Calculated properties

[RPBE//r²SCAN+rVV10] Si(100)-2×1 slab with one OH on every dimer atom on one side of the row and one H on every dimer atom on the other, reaction O-H* + SiH(NMe2)3 → O-SiH(NMe2)2* + HNMe2 (first ligand exchange), calculated in a cell of 1.18 square nanometers (remark: not checked against measurements): adsorption energy before reaction (negative if bound) = 0.62 eV, reaction energy (from the separated reactants to the separated products) = -0.62 eV, reaction energy (from the separated reactants to the separated products, at the best site found) = -0.50 eV, reaction energy (from the separated reactants to the adsorbed products, before desorption) = -0.51 eV, desorption energy of the gaseous product = -0.11 eV
[ωB97M-V//r²SCAN+rVV10 with a CCSD(T) cluster correction] silanol-terminated alpha-cristobalite SiO2 (101) surface, 4.9 OH nm⁻², all single silanols, etch step (*CH2)2(*O)SiF + CH3F(g) → (*CH2)(*O)SiF2 + *CH2(CH3) (CH3F breaking the Si-C back bond; CH2 in place of two of the site's O neighbours), simulation cell with a 1.63 nm² cross-section parallel to the surface (remark: not checked against measurements): adsorption energy before reaction (negative if bound) = -0.43 eV, reaction energy (from the separated reactants to the product) = 1.16 eV